Computed values

| Compound | Symmetry | Functional | Computed bandgap [eV] |
|---|---|---|---|
| Mg₃Zn₃S₅Se | P3m1 | HSE06 | 2.93 |